Simulation summary

compound & space group & case & functional & remark & formation energy E$_{f}$ [eV] \\
\hline
CdHg$_{3}$S$_{2}$Te$_{2}$ & Amm2 & neutral antisite sulfur on the tellurium sublattice ($\mathrm{S_{Te}}$) (next to 4 Hg), 32-atom cell, from the pure elements & PBEsol+D3 & doubtful: it includes the strain energy of another functional's geometry & -0.26 \\